Calculated properties

We ran r2SCAN meta-GGA on orthorhombic Al1 As2 Ga2 P1 in Imm2, No. 44 and found that its calculated minimum direct band gap is 1.835 eV.
We ran PET-OMat-S (machine-learned potential) on orthorhombic scandium niobate in Pmn21, No. 31 ([001] axis strained uniaxially by -3%) and found that its mean atomic volume is 11.8 A^3/atom.
When monoclinic Mg1 Mn1 N3 Zn1 in Cc, No. 9 (FM) is calculated with optB88-vdW, the mean density of states in a window of roughly ±0.4 eV centred on E_F is 0.247 states/eV per atom, the spin polarisation in the vicinity of the Fermi level is 1.61 % and the highest spin magnetic moment among all atomic sites is 1.662 μ_B.
We ran rigid-ion Morse (force field) on orthorhombic Mg1 O2 Zn1 in Cmmm, No. 65 ((001) in-plane biaxial strain of -0.8%) (remark: without LO-TO splitting) and found that its top zone-centre optical mode is 703 1/cm.
When TaSe2 in P63/mmc is calculated with PBE+D3(BJ), the out-of-plane (c-axis) ρλ product is 88.72 10⁻¹⁶ Ω m².
When trigonal S1 Se1 Zn2 in P3m1, No. 156 is calculated with DFT-LDA, the compression modulus is 85 GPa.
When orthorhombic Al2 S1 Se1 in Pmn21, No. 31 (pressurized to 2 GPa) is calculated with PET-OMat-S (machine-learned potential), the mean atomic volume is 23.6 A^3/atom.
When monoclinic Pd2 Si4 Ta1 Ti1 in Pm, No. 6 (pressurized to 5 GPa) is calculated with DFT (PBE), the mean density of states in a window of roughly ±0.2 eV centred on E_F is 0.386 states/eV per atom.